DFT results

According to r2SCAN, EuIrIn₂ (Cmcm) has a net spin moment of 1.73 Bohr magnetons per atom.
According to r2SCAN, Sr₁₀Fe₁₀O₂₇ (Pmm2) (remark: the magnetic order is undecided) has a net spin moment of 0.00 Bohr magnetons per atom.
At the r2SCAN+rVV10 level, Lu₃Pd₄ (R3̄) shows a net spin moment of 0.00 Bohr magnetons per atom.
At the r2SCAN level, InAl₃₁N₃₂ (P4̄3m) shows a net spin moment of 0.00 Bohr magnetons per atom.